Task: estimate the r2SCAN result for ordered Mg$_{0.75}$Zn$_{0.25}$Se [P$\bar{4}$3m].
Answer: hole effective mass (harmonic mean over directions) 0.488 m0

Task: estimate the PBEsol result for CsRb$_{2}$InI$_{6}$ (cesium rubidium indium iodide) [R3] (remark: doubtful).
Answer: hole effective mass (harmonic mean over directions) 5.508 m0

Q: What does r2SCAN give for Ba$_{2}$ZnAsSb [P2$_{1}$/m]?
A: The hole effective mass (harmonic mean over directions) is 0.216 m0.

Q: What does PBEsol give for MgCdSeTe [R3m]?
A: The hole effective mass (harmonic mean over directions) is 0.244 m0, the polycrystalline shear modulus in the Voigt-Reuss-Hill approximation is 13.89 GPa, the isotropic Young's modulus in the Voigt–Reuss–Hill (VRH) scheme is 37.57 GPa, the elastic stiffness c11 is 67.23 GPa and the elastic stiffness c12 is 34.26 GPa.

Q: What does r2SCAN give for Cd$_{3}$Ga$_{3}$As$_{3}$SeS$_{2}$ [Cm]?
A: The hole effective mass (harmonic mean over directions) is 0.138 m0.

Q: What does r2SCAN+rVV10 give for CsLiCdO2 [C2/m]?
A: The hole effective mass (harmonic mean over directions) is 1.633 m0.

Task: estimate the r2SCAN result for LiScPtSi (lithium scandium platinum silicide) [F$\bar{4}$3m].
Answer: hole effective mass (harmonic mean over directions) 0.331 m0

Task: estimate the LDA result for Al$_{4}$PAsSb$_{2}$ [R3m].
Answer: hole effective mass (harmonic mean over directions) 0.234 m0

Q: What does r2SCAN give for In$_{2}$Ga$_{3}$P$_{2}$As$_{3}$ [R3m]?
A: The hole effective mass (harmonic mean over directions) is 0.154 m0.

Q: What does PBEsol give for KNaPH [P3m1]?
A: The hole effective mass (harmonic mean over directions) is 1.020 m0, the polycrystalline shear modulus in the Voigt-Reuss-Hill approximation is 9.51 GPa, the isotropic Young's modulus in the Voigt–Reuss–Hill (VRH) scheme is 24.36 GPa, the elastic stiffness c11 is 46.47 GPa and the elastic stiffness c12 is 19.00 GPa.

Task: estimate the LDA+U+SOC result for GdSH [P63/mmc].
Answer: hole effective mass (harmonic mean over directions) 0.158 m0, largest local spin magnetic moment μ$_{spin}$ 6.825 Bohr magnetons and magnitude of the largest atomic orbital magnetic moment 0.012 Bohr magnetons

Q: What does r2SCAN+rVV10 give for CaIn2Cl4 [C2/m] (remark: doubtful)?
A: The hole effective mass (harmonic mean over directions) is 1.806 m0.

Q: What does PBEsol give for SrCaNI [P$\bar{3}$m1] (remark: doubtful)?
A: The hole effective mass (harmonic mean over directions) is 3.927 m0.

Q: What does SOGGA11 give for In$_{3}$Al$_{4}$P$_{7}$ (indium aluminum phosphide) [R3m]?
A: The hole effective mass (harmonic mean over directions) is 0.272 m0.

Q: What does r2SCAN give for BeCd$_{3}$Te$_{3}$S [Cm]?
A: The hole effective mass (harmonic mean over directions) is 0.279 m0.

Q: What does TASK give for Be$_{2}$Si$_{2}$P$_{3}$Bi [C2]?
A: The hole effective mass (harmonic mean over directions) is 0.295 m0.

Q: What does TASK give for SrTiF6 [R-3m]?
A: The hole effective mass (harmonic mean over directions) is 3.013 m0.

Q: What does r2SCAN+D3(BJ)-ATM give for CsCaAt$_{3}$ [P6$_{3}$/mmc]?
A: The hole effective mass (harmonic mean over directions) is 0.839 m0.

Task: estimate the r2SCAN result for TiSnS$_{2}$Te$_{2}$ [C2] (remark: doubtful).
Answer: hole effective mass (harmonic mean over directions) 1.118 m0

Q: What does r2SCAN give for Ge$_{2}$BiNbO$_{6}$ [R3]?
A: The hole effective mass (harmonic mean over directions) is 0.783 m0.

Q: What does r2SCAN+rVV10 give for ScGeTe$_{3}$ [P$\bar{3}$1m]?
A: The hole effective mass (harmonic mean over directions) is 0.270 m0.

Q: What does PBEsol give for BaPO$_{3}$ [Fm$\bar{3}$m]?
A: The hole effective mass (harmonic mean over directions) is 0.794 m0.

Q: What does SCAN give for RbNaCdSnS$_{4}$ [I$\bar{4}$]?
A: The hole effective mass (harmonic mean over directions) is 0.986 m0.

Q: What does PBEsol give for InGa$_{2}$Al$_{2}$As$_{5}$ (indium gallium aluminum arsenide) [I$\bar{4}$m2]?
A: The hole effective mass (harmonic mean over directions) is 0.117 m0, the polycrystalline shear modulus in the Voigt-Reuss-Hill approximation is 37.43 GPa, the isotropic Young's modulus in the Voigt–Reuss–Hill (VRH) scheme is 94.74 GPa, the elastic stiffness c11 is 124.7 GPa and the elastic stiffness c12 is 26.78 GPa.